Calculated properties

TcFe2NiO6 [R32], transition: Curie
functional: r²SCAN+U fit to orders
Curie-Weiss temperature by the fit to orders: -976 K

FeO2H2F [Cc]
functional: HSE06
calculated least direct gap: 3.97 eV